DFT results

formula; symmetry; system; theory; result; measured
rhombohedral HfTa₃O₆ (hafnium tantalum oxide); R3̄, #148; temperature: 300; Boltzmann equation in r²SCAN; "average lattice thermal conductivity at 300 K from the Boltzmann transport equation with r2SCAN 13.06 W/mK; lattice thermal conductivity along the least conductive direction at 300 K (BTE, r2SCAN) 12.35 W/mK; max/min LTC anisotropy at 300 K (DFT-r2SCAN + BTE) 1.17; average phonon broadening relative to mode frequency at 300 K from the BTE with the r2SCAN functional 0.88 %; relative coherence contribution to the lattice thermal conductivity at 300 K (BTE, r2SCAN) 1.46 %"; -
NF3; Pnma; -; HSE06+D3; cell volume per atom 17 Å^3/atom; -
scheelite-type LuVO₄; I4₁/a, #88; temperature: 300; Boltzmann equation in the hybrid HSE06; "directionally averaged HSE06 κL at 300 K 5.55 W/mK; lattice thermal conductivity along the least conductive direction at 300 K (BTE, HSE06) 4.57 W/mK; ratio of maximum to minimum directional lattice thermal conductivity at 300 K from the Boltzmann transport equation with HSE06 1.32; HSE06 average phonon linewidth-to-frequency ratio at 300 K 2.0 %; relative coherence contribution to the lattice thermal conductivity at 300 K (BTE, HSE06) 6.55 %"; LuVO4 (zircon type, I41/amd): thermal conductivity 9.77 W/(m K) (along c)
rhombohedral CdBeTeSe; R3m, #160; -; HSE06; E_form -0.6 eV/atom; -
tetragonal W-Re compound WRe; P4₂/mmc, #131; -; r2SCAN; bulk modulus 349 GPa; -
Cs4Te2Se3S; P1; -; r²SCAN+rVV10; "shear elastic modulus 10 GPa; Young's modulus 24 GPa"; -
tetragonal HgZnTe₂ (mercury zinc telluride); I4̄2d, #122; temperature: 300; PBEsol; c-axis lattice thermal conductivity at 300 K (BTE, PBEsol) 1.71 W/mK; -
cubic SrLaAlSiO₆; F4̄3m, #216; (211) facet; r2SCAN; surface energy 1.3 J m-2; -
monoclinic Li₃UF₆ (lithium uranium fluoride); C2/m, #12; -; r²SCAN+U; "ρ 5.79 g cm⁻³; formation energy with respect to competing phases 40 meV per atom"; -
orthorhombic TiSnO₄ (titanium tin oxide); Cmmm, #65; -; r2SCAN; cell volume per atom 11 Å^3/atom; -
rhombohedral AlGe₈As; R3m, #160; -; HSE06; calculated min. direct gap 0.74 eV; -
ringwoodite (Mg₂SiO₄); -; temperature: 300, grain: 20; r2SCAN; c-axis phonon thermal conductivity κph at T = 300 K (Boltzmann transport equation, r²SCAN meta-GGA) 33.38 W/mK; Mg2SiO4 (forsterite, Pnma): thermal conductivity 4.8 W/(m K) (298 K, average of literature measurements, mostly 20-35 C)
trigonal Y₅Mg₄In₁₇Sn₄N₃₀; P3, #143; -; r2SCAN; net magnetization 0.0 μ_B/atom; -
tetragonal ZnAl₂SnN₄ (zinc aluminum tin nitride); P4̄2m, #111; temperature: 300, grain: 20; Boltzmann equation in PET-MAD, on a structure that the potential relaxed and DFT didn't; mean LTC in 20 nm grains at 300 K from Boltzmann transport calculations using a machine-learned force field 11.21 W/mK; -
hexagonal Hf₃InP₂ (hafnium indium phosphide); P6₃/mmc, #194; -; r2SCAN; E_form -1.0 eV/atom; -
monoclinic TaVO₅ (tantalum vanadium oxide); P2₁/c, #14; -; r²SCAN+U+rVV10; static dielectric constant 29; -